r²SCAN predicts that the chromium nitride CrN2 in P-6m2, #187 has a ΔH_f of -0.3 eV atom⁻¹. r2SCAN+rVV10 predicts that HfGe4Bi5 in P-3m1 has a volume per atom of 28 Å³ per atom. r²SCAN predicts that the gallium silicide GaSi3 in C2/m, #12 has a crystallographic density D_x of 3.17 g cm⁻³, an E_compound − E_competing phases of 30 meV atom⁻¹, a cohesive energy (E_coh) of 4.18 eV atom⁻¹ and a N(E_F) of 0.10 per eV per atom. r2SCAN+rVV10 gives intermetallic Rb2PbSn(10-1) in C2/c, #15 a surface energy of 0.3 J/m^2.